SSeW [#6], under uniaxial strain of +1.5% in the [001] direction | GFN1-xTB (tight binding) (remark: doubtful: it relaxed to a cell whose proportions differ from the given one's by over 8%) | harmonic average of the effective mass of holes over crystal directions 0.815 m_0 | energy relative to the unstrained structure 0.921 meV per atom | axial stress under uniaxial loading (tensile positive) 1.056 GPa